Simulation summary

crystal	space group	system	theory	result	experiment
NaCu11(PO4)4	Cm	no spin	r²SCANh	density 4.89 g/cm³	-
L21 Ru2CrSn	-	-	r2SCAN meta-GGA	density 10.44 g/cm³; formation energy ΔEcp relative to the most competing phases -82 meV per atom; cohesive energy (E_coh) 4.98 eV atom⁻¹; N(EF) 0.04 per eV per atom	-
Ni6InTe2	#107	-	r2SCAN meta-GGA	density 8.81 g/cm³; formation energy ΔEcp relative to the most competing phases 38 meV per atom; cohesive energy (E_coh) 3.99 eV atom⁻¹; N(EF) 0.53 per eV per atom	-
HfSe5	Cmcm	-	HSE06 hybrid DFT	density 5.51 g/cm³; formation energy ΔEcp relative to the most competing phases 28 meV per atom	-
baddeleyite-type HfO2	-	-	r2SCAN meta-GGA	density 10.10 g/cm³; formation energy ΔEcp relative to the most competing phases -389 meV per atom; cohesive energy (E_coh) 7.82 eV atom⁻¹	density 10.3 g/cm³ (monoclinic, powder), cohesive energy 7.6959 eV per atom (monoclinic, 0 K)
YAl7N8	#8	-	HSE06 hybrid DFT	density 3.60 g/cm³; formation energy ΔEcp relative to the most competing phases 150 meV per atom	-
BaY15Pt16P16	#42	-	r2SCAN meta-GGA	density 9.10 g/cm³; formation energy ΔEcp relative to the most competing phases 24 meV per atom; cohesive energy (E_coh) 5.83 eV atom⁻¹; N(EF) 0.41 per eV per atom	-
Fe6AlGe	#166	-	r2SCAN meta-GGA	density 7.52 g/cm³; formation energy ΔEcp relative to the most competing phases 50 meV per atom; cohesive energy (E_coh) 4.51 eV atom⁻¹; N(EF) 0.94 per eV per atom	-